Computed values

1. Rb4 Se6 Si1 Sn1 (P1): r2SCAN+rVV10 electron effective mass 1.40 electron masses
2. InAl2Cl8 (C2/m): r2SCAN+rVV10 electron effective mass 19.00 electron masses
3. aluminum thiophosphate (P-1): r2SCAN+rVV10 electron effective mass 1.20 electron masses
4. Ba1 Br5 Mn1 (C2/c): r2SCAN+U+rVV10 electron effective mass 3.30 electron masses